When aluminium oxide (R-3c) (corundum lattice, loaded perpendicular to (10-10) at constant lateral cell dimensions) is calculated with DFT-r2SCAN, the length of the most stretched Al–O bond at 13.4% tensile strain is 2.304 angstrom, the length of the most stretched Al–O bond at 15% tensile strain is 2.395 angstrom and the length of the most stretched Al–O bond at 18% tensile strain is 2.595 angstrom.